According to HSE06, a (001) slab of gadolinium nickel arsenide (GdNi$_{4}$As$_{2}$) (No. 136) (film thickness 9.3 Å) (remark: doubtful) has a vacuum work function of 3.97 eV.

According to PBEsol, ordered Ba$_{0.5}$Sr$_{0.5}$Sn$_{0.5}$Ge$_{0.5}$N$_{2}$ (No. 82) has a mean atomic volume of 16.2 A^3/atom.

At the HSE12s level, a (10-11) slab of La-Y-Al compound LaY$_{4}$Al$_{2}$ (No. 166) (film thickness 13.5 Å) shows a vacuum work function of 3.06 eV.

According to PBEsol, ordered NbAs$_{0.5}$P$_{0.5}$ (No. 5) has a computed HOMO-LUMO energy gap ΔE$_{HL}$ of 0.000 eV.